Simulation summary

Crystal  Space group  Case  Theory  Computed energy gap [eV]
GaOPS₃  P1  [001] axis strained by +2.4%, remaining dimensions unchanged  r2SCAN  3.34
Al2Cu2S2TeSe  Cm  on the lattice of Sc2Cu2S2TeSe  r2SCAN  0.80